First-principles data

- Si⁺ production in the gas phase through e⁻ + SiH → Si⁺ + H + 2e⁻: PBE0-D3(BJ)//ωB97X-D3(BJ) (remark: not checked against measurements) thermodynamic threshold (T = 0 K) 11.17 eV
- amorphous indium gallium oxide with an atomic In:Ga ratio of 1:2, O atom (bonded to 1 In and 2 Ga; 3.11 Å from the defect) at an O vacancy holding two H (charge +2; as one H on metal and a hydroxyl; the missing O was bonded to 1 In and 2 Ga; nearest metals Ga at 1.8 Å, In at 2.1 Å, Ga at 2.2 Å, In at 3.3 Å and Ga at 3.6 Å): LAK on r²SCAN geometries (remark: such values missed their lab check; a learned potential made the glass; the structure isn't a minimum in HSE06) ¹⁷O quadrupole coupling constant (C_Q) 5.65 MHz